Simulation summary

We ran r²SCAN on Al12Mn in Im-3 (at a temperature of 300 K) (remark: metallic, and in good metals electrons carry most of the heat; the lattice part leaves out scattering by electrons, so may be too high) and found that its κL is 5.6 W m-1 K-1, its κL (isotopically pure) is 5.6 W m-1 K-1, its lattice thermal conductivity at a grain size of 100 nm is 4.6 W m-1 K-1, its thermal diffusivity of the lattice is 2.4 mm²/s, its CV is 2.31 MJ/(m³ K) and its specific-heat-weighted anharmonic phonon linewidth in percent of frequency is 1.5.
We ran r²SCAN on AgSr2F8 in Immm and found that its one-dimensional rms displacement of Ag atoms at 0 K is 0.037 Å, its one-dimensional rms displacement of Sr atoms at 0 K is 0.042 Å and its one-dimensional rms displacement of F atoms at 0 K is 0.067 Å.
When MoVF6 in R-3 is calculated with r²SCAN+U (remark: without LO-TO splitting), the highest Γ-point phonon frequency is 603 cm^-1.
We ran r²SCAN on stannite-type GaZn2CuS4 (at a temperature of 600 K) and found that its κL is 6.9 W m-1 K-1, its κL (isotopically pure) is 7.0 W m-1 K-1, its lattice thermal conductivity at a grain size of 100 nm is 3.4 W m-1 K-1, its thermal diffusivity of the lattice is 3.3 mm²/s, its CV is 2.11 MJ/(m³ K) and its specific-heat-weighted anharmonic phonon linewidth in percent of frequency is 5.1.
We ran r²SCAN on BeCu2SiSe4 in I-42m and found that its one-dimensional rms displacement of Cu atoms at 0 K is 0.051 Å, its one-dimensional rms displacement of Be atoms at 0 K is 0.072 Å, its one-dimensional rms displacement of Si atoms at 0 K is 0.048 Å and its one-dimensional rms displacement of Se atoms at 0 K is 0.041 Å.
When Mn3Na2Cl8 in R-3m is calculated with r²SCAN+U and HSE06, the strongest IR peak position is 179 cm^-1, the intensity of the strongest infrared line is 933 km/mol, the total infrared absorption intensity is 2003 km/mol and the highest polar longitudinal optical phonon frequency is 285 cm^-1.
We ran HSE06+SOC on conduction electrons in Sr3SeS2 in Immm and found that its peak τ-scaled power factor σS²/τ at 300 K is 10 ×10¹⁰ W/(m K² s), its peak τ-scaled power factor σS²/τ at 600 K is 28 ×10¹⁰ W/(m K² s) and its peak τ-scaled power factor σS²/τ at 900 K is 49 ×10¹⁰ W/(m K² s).
When MgZrIrIn in F-43m is calculated with r²SCAN, the largest longitudinal piezoelectric stress constant is 0.81 C/m², the highest longitudinal piezoelectric charge constant d is 4.2 pC/N, the largest shear piezoelectric modulus d is 7.3 pC/N, the magnitude of the piezoelectric charge constant under hydrostatic pressure is 0.0 pC/N, the max. longitudinal piezo voltage constant g is 13.2 mV m/N and the largest squared thickness coupling factor is 0.8 %.
We ran r²SCAN on Sc4Y2S9 in P-3c1 (remark: without LO-TO splitting) and found that its highest Γ-point phonon frequency is 391 cm^-1.
We ran r²SCAN+rVV10 on Sn2BeMgAs4 in I-4 (at a temperature of 600 K) and found that its intragranular κ_lat along the a axis (grain size 100 nm) is 3.7 W m-1 K-1, its κL along b in a single 100 nm grain is 3.7 W m-1 K-1 and its c-axis lattice thermal conductivity of a single 100 nm grain is 3.2 W m-1 K-1.
We ran r²SCAN+rVV10 and r²SCAN on TiS3 in Cmcm and found that its orientationally averaged clamped-ion permittivity is 9.56.
When Mg2BiYO6 in R3 is calculated with r²SCAN (remark: signs depend on the cell's orientation), the second-order nonlinear coefficient d33 is -8.91 pm/V, the second-order nonlinear coefficient d22 is 7.92 pm/V, the second-order nonlinear coefficient d11 is 3.71 pm/V and the second-order nonlinear coefficient d31 is 3.49 pm/V.
We ran r²SCAN on CaBiO3 in R3 and found that its F_vib including zero-point energy at 50 K is 53 meV atom⁻¹, its F_vib including zero-point energy at 100 K is 51 meV atom⁻¹, its F_vib including zero-point energy at 200 K is 39 meV atom⁻¹, its F_vib including zero-point energy at 298 K is 19 meV atom⁻¹, its F_vib including zero-point energy at 600 K is -82 meV atom⁻¹ and its F_vib including zero-point energy at 1000 K is -274 meV atom⁻¹.
When In3Y2LaTe6 in C2/m (at a temperature of 300 K) is calculated with r²SCAN+rVV10, the κL is 1.0 W m-1 K-1, the κL (isotopically pure) is 1.0 W m-1 K-1, the lattice thermal conductivity at a grain size of 100 nm is 0.81 W m-1 K-1, the thermal diffusivity of the lattice is 0.84 mm²/s, the CV is 1.19 MJ/(m³ K) and the specific-heat-weighted anharmonic phonon linewidth in percent of frequency is 3.6.
When delafossite GaAgO2 in R-3m is calculated with r²SCAN, the mean linear expansion coefficient α at 100 K is 3.3 10⁻⁶/K, the mean linear expansion coefficient α at 200 K is 6.4 10⁻⁶/K, the mean linear expansion coefficient α at 300 K is 8.0 10⁻⁶/K, the mean linear expansion coefficient α at 400 K is 8.8 10⁻⁶/K, the mean linear expansion coefficient α at 500 K is 9.2 10⁻⁶/K and the mean linear expansion coefficient α at 700 K is 9.7 10⁻⁶/K.
We ran r²SCAN on Si2ON2 in Cmc21 (at 300 K) and found that its κL is 91 W m-1 K-1, its κL (isotopically pure) is 93 W m-1 K-1, its lattice thermal conductivity at a grain size of 100 nm is 34 W m-1 K-1, its thermal diffusivity of the lattice is 48 mm²/s, its CV is 1.90 MJ/(m³ K) and its specific-heat-weighted anharmonic phonon linewidth in percent of frequency is 0.35.
When KTe3O6F in R-3 is calculated with r²SCAN, the one-dimensional rms displacement of K atoms at 0 K is 0.066 Å, the one-dimensional rms displacement of Te atoms at 0 K is 0.037 Å, the one-dimensional rms displacement of O atoms at 0 K is 0.064 Å and the one-dimensional rms displacement of F atoms at 0 K is 0.077 Å.
We ran r²SCAN on AlMg2BiO6 in R3 and found that its largest longitudinal piezoelectric stress constant is 0.21 C/m², its highest longitudinal piezoelectric charge constant d is 1.2 pC/N, its largest shear piezoelectric modulus d is 2.9 pC/N, its magnitude of the piezoelectric charge constant under hydrostatic pressure is 0.5 pC/N, its max. longitudinal piezo voltage constant g is 11.6 mV m/N and its largest squared thickness coupling factor is 0.1 %.
When olivine-type CoLiAsO4 (at a temperature of 300 K) is calculated with r²SCAN+U, the intragranular κ_lat along the a axis (grain size 100 nm) is 1.5 W m-1 K-1, the κL along b in a single 100 nm grain is 2.4 W m-1 K-1 and the c-axis lattice thermal conductivity of a single 100 nm grain is 2.1 W m-1 K-1.
We ran r²SCAN+rVV10 on In2TeS2 in I41md (at a temperature of 300 K) and found that its force from third-order IFCs as % of that from second-order IFCs at classical thermal displacements is 20, its four-phonon percentage of the total scattering rate of heat-carrying phonons is 21 and its off-diagonal contribution to lattice thermal conductivity in percent is 5.
When Ga2Mg3S6 in R3 is calculated with r²SCAN, the high-frequency dielectric constant is 4.38, the ε0 − ε∞ is 3.11, the refractive index n is 2.09, the birefringence δ is 0.016, the reflectance in the transparent region below the gap is 0.125 and the electronic polarizability αe is 32.1 Å³ per formula unit.
When Pr3Si2O7Cl3 in P21 is calculated with r²SCAN, the elastic stiffness constant C46 is 2.6 GPa.
We ran r²SCAN on Ta6Cs8O19 in I4/m (at a temperature of 600 K) and found that its force from third-order IFCs as % of that from second-order IFCs at classical thermal displacements is 23, its four-phonon percentage of the total scattering rate of heat-carrying phonons is 19 and its off-diagonal contribution to lattice thermal conductivity in percent is 59.
When Al2MnSe3S in P1 (at a temperature of 300 K) is calculated with r²SCAN, the frequency at 50% cumulative lattice thermal conductivity is 40 cm^-1 and the frequency at 90% cumulative lattice thermal conductivity is 80 cm^-1.